Computed values

compound, space group, method, volume [Å3/atom]
rhombohedral TiTaAuC, "R3m, No. 160", TM, 14.1
tetragonal HfNb₂Ru₃, "P4/mmm, No. 123", LAK, 16.9